Formula & Space group & Case & Method & Remark & Result \\
\hline
amorphous InGaZnO4 & - & O atom (neighbours Ga at 1.86 Å (which has 4 O), Zn at 1.93 Å (4 O), In at 2.11 Å (5 O)), defect-free, quenched sample 8, 1 eV broadening, energy scale calibrated to ZnO's measured peak & r2SCAN with half a core hole & not checked against measurements; a learned potential made the glass & O K-edge XANES peak height (absolute cross section, peak 1 of 3) 0.77 Mb; absolute height of the 2nd of 3 peaks in the oxygen K-edge absorption spectrum 0.95 Mb; O K-edge NEXAFS cross section at the 3rd of 3 maxima 0.66 Mb \\
alpha-quartz silicon dioxide & P3221 & complex formed by the Cu interstitial and S incorporated on the O sublattice, charge +1, atom: S with 2 Si at 2.12 to 2.13 Å and 1 Cu at 2.13 Å, part of the defect & r²SCAN & - & QTAIM atomic charge of S in the ground state -1.30 e \\